Calculated properties

With DFT (PBE), we obtain for Pt7NiGeSi7 (Pm) (+2.4% uniaxial strain along [010], other dimensions held) an average nearest-neighbor distance of 2.420 Å, a d_min(Si–first shell) of 2.371 Å and a largest Si–ligand distance in the first coordination shell of 2.982 Å. With DFT (PBE), we obtain for K2Li3GaO4 (P21/c) ((001) in-plane biaxial strain of +1.6%, no out-of-plane cell relaxation) an average nearest-neighbor distance of 2.087 Å, a d_min(K–first shell) of 2.751 Å and a largest K–ligand distance in the first coordination shell of 3.103 Å. Calculations on ordered Hf0.5Zr0.25Ti0.25N (Cmmm) with DFT (PBE) yield a volume of 11.3 A^3/atom. With DFT (PBEsol), we obtain for TiWN2 (P3m1) an enthalpy of formation of -0.90 eV/atom.